| Compound | Case | Functional | Remark | Result |
|---|---|---|---|---|
| a-InGaO (In:Ga = 3:1) | In atom (bonded to 6 O at 2.10 to 2.56 Å), defect-free, quenched sample 5 | r2SCAN with semicore states | such values missed their lab check, which had only other elements; a learned potential made the glass | indium-115 quadrupolar coupling C_Q 346 MHz |
| amorphous 5:1:3 indium-gallium-zinc oxide | In atom (bonded to 6 O; 2.78 Å from the defect) at an O vacancy with one H 3.0 Å away (charge -1; as H on metal; the missing O was bonded to 1 Ga and 2 Zn; the metals nearest to the vacant site are Ga at 1.6 Å, Zn at 1.7 Å, Zn at 2.0 Å, Zn at 3.0 Å and Zn at 3.2 Å) | r2SCAN meta-GGA | such values missed their lab check, which had only other elements; a learned potential made the glass; it may ionize in a larger cell; metals trap two of the electrons, and in HSE06 such forms are almost never as stable as charge +1 | indium-115 quadrupolar coupling C_Q -207 MHz; quadrupolar asymmetry parameter η$_{Q}$ 0.13 |
| a-InZnO (In:Zn = 5:1) | In atom (bonded to 4 O; to 5 O without the defect; 3.33 Å from the defect) at interstitial H (charge -1; as a hydroxyl; nearest metals In at 2.6 Å, In at 3.0 Å, In at 3.0 Å, In at 3.3 Å and In at 3.3 Å) | HSE06 on r2SCAN geometries | such values missed their lab check, which had only other elements; a learned potential made the glass; the structure isn't a minimum in HSE06; it may ionize in a larger cell; metals trap two of the electrons, and in HSE06 such forms are almost never as stable as charge +1; includes a lasting rearrangement of the glass | indium-115 quadrupolar coupling C_Q -282 MHz |
| amorphous 3:1:1 indium-gallium-zinc oxide | In atom (bonded to 5 O and 1 H; to 5 O without the defect; 2.26 Å from the defect) at interstitial H (charge -1; as H on metal; nearest metals Zn at 1.6 Å, In at 2.3 Å, In at 2.6 Å, Zn at 3.7 Å and Ga at 3.7 Å) | HSE06 on r2SCAN geometries | such values missed their lab check, which had only other elements; a learned potential made the glass; usually not the lowest form at this charge; includes a lasting rearrangement of the glass | indium-115 quadrupolar coupling C_Q -321 MHz |
| amorphous 1:4:1 indium-gallium-zinc oxide | In atom (bonded to 6 O at 2.10 to 2.50 Å), defect-free, quenched sample 8 | r2SCAN with semicore states | such values missed their lab check, which had only other elements; a learned potential made the glass | indium-115 quadrupolar coupling C_Q -204 MHz |
| a-InZnO (In:Zn = 1:2) | In atom (bonded to 6 O; 3.98 Å from the defect) at an O vacancy (charge +2; the missing O was bonded to 2 In and 1 Zn; nearest metals In at 2.1 Å, Zn at 2.2 Å, In at 2.3 Å, Zn at 2.6 Å and Zn at 3.2 Å) | LAK on r2SCAN geometries | such values missed their lab check, which had only other elements; a learned potential made the glass | indium-115 quadrupolar coupling C_Q -155 MHz |
| amorphous In-Zn oxide (In:Zn = 1:1) | In atom (bonded to 6 O; 3.71 Å from the defect) at an O vacancy (charge 0; the missing O was bonded to 2 In and 2 Zn; nearest metals In at 1.7 Å, In at 2.0 Å, Zn at 2.1 Å, Zn at 2.5 Å and In at 3.6 Å) | HSE06 on r2SCAN geometries | such values missed their lab check, which had only other elements; a learned potential made the glass | indium-115 quadrupolar coupling C_Q -125 MHz |
| a-InZnO (In:Zn = 2:1) | In atom (bonded to 5 O; 3.90 Å from the defect) at interstitial H (charge +1; as a hydroxyl; nearest metals Zn at 2.3 Å, In at 2.6 Å, In at 2.7 Å, In at 2.8 Å and In at 3.0 Å) | LAK on r2SCAN geometries | such values missed their lab check, which had only other elements; a learned potential made the glass | indium-115 quadrupolar coupling C_Q 201 MHz |
| amorphous In-Ga-Zn oxide (In:Ga:Zn = 10:1:1) | In atom (bonded to 5 O; 2.71 Å from the defect) at interstitial H (charge -1; as a hydroxyl; nearest metals In at 2.4 Å, In at 2.5 Å, In at 2.7 Å, In at 2.9 Å and Ga at 3.2 Å) | LAK on r2SCAN geometries | such values missed their lab check, which had only other elements; a learned potential made the glass; it may ionize in a larger cell; metals trap two of the electrons, and in HSE06 such forms are almost never as stable as charge +1; includes a lasting rearrangement of the glass | indium-115 quadrupolar coupling C_Q 374 MHz |
| amorphous 2:1:1 indium-gallium-zinc oxide | In atom (with a share of the trapped electrons; neighbours O at 2.11, 2.12, 2.13 and 2.18 Å; nearest metal Zn at 2.83 Å; 2.09 Å from the defect) at an O vacancy (charge 0; the missing O was bonded to 3 In and 1 Zn; nearest metals Zn at 1.5 Å, In at 2.1 Å, In at 2.1 Å, In at 2.6 Å and In at 3.5 Å) | r2SCAN meta-GGA | such values missed their lab check, which had only other elements; a learned potential made the glass; it may ionize in a larger cell | indium-115 quadrupolar coupling C_Q 141 MHz; quadrupolar asymmetry parameter η$_{Q}$ 0.60 |
| a-InZnO (In:Zn = 1:3) | In atom (bonded to 4 O; 2.50 Å from the defect) at interstitial H (charge -1; as H on metal; nearest metals Zn at 1.7 Å, In at 1.9 Å, Zn at 2.2 Å, In at 2.5 Å and Zn at 2.9 Å) | r2SCAN meta-GGA | such values missed their lab check, which had only other elements; a learned potential made the glass; usually not the lowest form at this charge | indium-115 quadrupolar coupling C_Q 276 MHz; quadrupolar asymmetry parameter η$_{Q}$ 0.81 |
| amorphous 3:2:1 indium-gallium-zinc oxide | In atom (bonded to 5 O and 1 H; to 6 O without the defect; 2.24 Å from the defect) at an O vacancy holding one H (charge +1; as H on metal; the missing O was bonded to 4 In; nearest metals In at 2.0 Å, In at 2.2 Å, In at 2.2 Å, In at 2.3 Å and Ga at 3.3 Å) | LAK on r2SCAN geometries | such values missed their lab check, which had only other elements; a learned potential made the glass | indium-115 quadrupolar coupling C_Q 331 MHz |